First-principles data

Q: What does r²SCAN give for orthorhombic Cd2AuLa (Cmcm)?
A: The states at the Fermi level is 0.51 per eV per atom.

Task: estimate the r²SCAN result for rhombohedral V3MnSe6 (R3).
Answer: volume 20 Å³ per atom

Task: estimate the r²SCAN result for Y3Ir2Si4 (C2/m).
Answer: mean Bader charge (Y) 1.79 e, mean Bader charge (Ir) -2.52 e and mean Bader charge (Si) -0.08 e

Q: What does r²SCAN give for rhombohedral InCuRh2Sc4 (R-3m)?
A: The wavelength (dip in reflectance) is 560 nm and the reflectance (dip in reflectance) is 30 %.